Simulation summary

When the reaction GeH3C4H9(g) → GeH2C4H9* + H* (dissociative adsorption) at neighbouring atoms of two dimers in one row (bare Si and bare Si) on H/Si(001)-(2×1), H-covered everywhere but the reaction site (A = 2.36 nm² per surface cell) is calculated with RPBE//r²SCAN+rVV10 (remark: r2SCAN+rVV10 missed its lab check on barriers; the saddle may be that of another motion), the Ea (relative to the adsorbed state) is 0.00 eV, the ETS relative to separated reactants is 0.09 eV, the reverse barrier height Eb,rev is 2.12 eV and the maximum uphill energy along the reaction pathway, from any state to any later one is 0.09 eV.
When an O atom (bonded to 1 Si at 1.68 Å and 2 Al at 1.89 to 1.97 Å; 2.3 Å from the defect's centre; 0.6 Å into the amorphous SiO2 from the interface) at an O vacancy with added H (charge -1; 1.4 Å into the amorphous Al2O3 from the interface) in a stack of amorphous SiO2 with an amorphous Al2O3 overlayer is calculated with r²SCAN ΔSCF on HSE06 geometries (remark: atoms' shifts narrowly missed their lab check; one small model of the interface; includes a wider rearrangement of the stack), the O 1s BE shift vs. the same atom without the defect is 1.37 eV.
We ran LAK ΔSCF on r²SCAN geometries on an O atom (neighbours Ga at 1.81 Å (which has 4 O), Ga at 1.93 Å (5 O), Zn at 1.97 Å (4 O); 2.85 Å from the defect) at an O vacancy (charge +2; the missing O was bonded to 2 Ga and 1 Zn; nearest metals Ga at 1.6 Å, Ga at 2.4 Å, Zn at 2.8 Å, Ga at 3.4 Å and Ga at 3.6 Å) in non-crystalline Ga-Zn oxide of metal composition Ga:Zn = 5:1 (remark: not checked against measurements; a learned potential made the glass; without the cell's charged background, about 0.2 eV higher per unit of positive charge) and found that its XPS chemical shift ΔEb of the O 1s level relative to its mean in the defect-free film is -0.05 eV.
When the point defect N_O in HfO2 in Pca2_1, no. 29 (O site type: 3 × Hf at mean 2.10 Å, spin polarization 1 μB at q = +2 and 0 μB at q = +1, metastable minimum used for q = +1) is calculated with DFT (r2SCAN) (remark: this method missed its lab check), the (2+/+) charge transition level above the VBM is 1.30 eV and the (2+/+) charge transition level below the CBM is 3.64 eV.
We ran r²SCAN+rVV10 on the removal of one surface atom as GeBr4(g) on initially bare Si0.5Ge0.5(100)-p(2×2) with buckled dimers after adsorption of 9.8 Br per nm² (surface area of 1.23 nm² per cell) (remark: not checked against measurements; a rebuilt layer, which a real surface needn't reach; an upper bound; one random arrangement of the alloy) and found that its minimum removal energy over the sites sampled, any ligands coming from the surface is 3.34 eV.
When He trapped at a vacancy of Ni in Ni2Si in Pnma, no. 62 (vacancy-trapped He, energetically preferred among inequivalent Ni sites, 5 Si and 8 Ni nearest neighbours, vacancy creation counted, relative to He gas, extracted Ni to the pure element) is calculated with PBEsol on rescaled r²SCAN geometries (remark: not checked against measurements), the dissolution energy neglecting zero-point vibrations is 3.06 eV and the energy of solution corrected for zero-point vibrations using r2SCAN frequencies is 3.17 eV.
We ran r²SCAN with a full core hole on an O atom (of a hydroxyl; neighbours Zn at 2.01 Å (which has 4 O), Zn at 2.14 Å (4 O), In at 2.49 Å (6 O); H at 0.976 Å; 0.98 Å from the defect) at interstitial H (charge +1; as a hydroxyl; nearest metals Zn at 2.4 Å, Zn at 2.4 Å, Zn at 2.6 Å, Zn at 2.6 Å and In at 2.7 Å) in non-crystalline In-Zn oxide of metal composition In:Zn = 1:5 (1 eV broadening, energies calibrated against the measured ZnO peak) (remark: not checked against measurements; a learned potential made the glass) and found that its absolute height of the 1st of 2 peaks in the oxygen K-edge absorption spectrum is 1.64 Mb and its σ_peak (O K-edge, 2nd of 2 peaks) is 0.41 Mb.
We ran r²SCAN+rVV10 on a parallel bilayer of MgCl2 on PtSe2 with its upper layer shifted 1/6 of the cell's long diagonal from AbC CaB stacking (stacking written bottom to top (capitals = anions), both layers on one strained lattice, AbC AbC at 1/3) (remark: not checked against measurements) and found that its interlayer sliding energy measured from the AbC AbC registry is 33.46 meV per unit cell, its vertical distance between the nearest atomic planes of adjacent layers is 3.570 Å and its out-of-plane potential difference (top minus bottom, in vacuum) is 112.5 mV.